First-principles data

Sc₄ZrO (C2/m)
functional: DFT (r2SCAN)
first-stage gravimetric Mg uptake capacity: 8.5 %